DFT results

We ran HSE06-D3(BJ)//r²SCAN+rVV10 on the reaction Ga-O-H* + ZrCl4 → Ga-O-ZrCl3* + HCl (next cycle's ligand exchange; following O-H* + GaMe3 → O-GaMe2* + CH4 and then O-GaMe2* + H2O → O-GaMe(OH)* + CH4 and then O-GaMe(OH)* + H2O → O-Ga(OH)2* + CH4; the grafted Ga is bonded to one O and one OH of the surface) on α-cristobalite SiO2(101) with 4.9 single silanols per nm² (1.63 nm² cell) (remark: r2SCAN+rVV10 missed its lab check on barriers; the starting surface has a lower form) and found that its Ea (from the adsorbed state) is 1.04 eV, its ETS relative to the separated reactants is -0.76 eV, its Ea,rev (from adsorbed products) is 0.04 eV and its overall Ea (max. rise from any state to a later state, incl. desorption) is 1.30 eV.